Boltzmann equation in r²SCAN+U run on monoclinic Nd3Ni2Sb3O14 (#5), temperature: 300 finished: mean relative phonon linewidth at 300 K (r2SCAN+U) = 2.3 %, relative contribution of phonon coherences to the lattice thermal conductivity at 300 K (BTE, r2SCAN+U) = 9.73 %